Calculated properties

DFT (r2SCAN) predicts that a Ga atom (bonded to 5 O; 2.54 Å from the defect) at an O vacancy holding two H (charge +2; as one H on metal and a hydroxyl; the missing O was bonded to 3 In and 1 Zn; nearest metals In at 2.0 Å, In at 2.3 Å, In at 2.4 Å, Zn at 2.4 Å and Zn at 3.0 Å) in glassy InGaZnO4 (remark: such values missed their lab check; a learned potential made the glass) has a ⁷¹Ga C_Q of 9.2 MHz and an electric field gradient asymmetry parameter of 0.69.